Computed values

When rhombohedral NaDyTe$_{2}$ (R$\bar{3}$m) is calculated with r2SCAN+rVV10, the D$_{calc}$ is 5.92 g/cm^3 and the energy relative to competing phases is -108 meV/atom.